{"compound": "cubic ordered Al0.25Ga0.75Sb", "space_group": "P-43m, cubic", "method": "PBE+D4", "mixing enthalpy with respect to F-43m GaSb and F-43m AlSb [meV per atom]": 3.668}